gaseous AsH2(hmds) (name: (bis(trimethylsilyl)amino)arsine) was studied in binary-encounter-Bethe (BEB) theory on G0W0 levels//ωB97X-D3(BJ) (remark: not checked against measurements), where its electron-impact ionization rate coefficient (Maxwellian electrons, kT = 2 eV) equals 8.8e-16 m³/s, its electron-impact ionization rate coefficient (Maxwellian electrons, kT = 3 eV) equals 7.2e-15 m³/s, its electron-impact ionization rate coefficient (Maxwellian electrons, kT = 5 eV) equals 4.7e-14 m³/s and its electron-impact ionization rate coefficient (Maxwellian electrons, kT = 10 eV) equals 2.4e-13 m³/s.
Li in solid solution in RuTi in Pm-3m, No. 221 (chemical potentials bounded by the elemental phases or spontaneous vacancy formation, competing compounds not considered) was studied in DFT (r2SCAN) (remark: this method missed its lab check; may not be converged with the cell's size; this route is in doubt), where its equilibrium activation energy of diffusion by Ti vacancies, from its most stable site (Ru-rich) equals 5.19 eV and its equilibrium activation energy of diffusion by Ti vacancies, from its most stable site (Ti-rich) equals 8.22 eV.